B4PAs2Sb [Pmm2] by PBEsol -> isotropic aggregate VP 7.602 km s⁻¹, polycrystalline transverse sound velocity 4.827 km s⁻¹, Debye temperature derived from elastic moduli 654.6 K
InGeTe2 [R-3m], +1.5% biaxial strain in the (0001) plane by r2SCAN (remark: without LO-TO splitting) -> highest optical phonon frequency at Γ 142 cm-1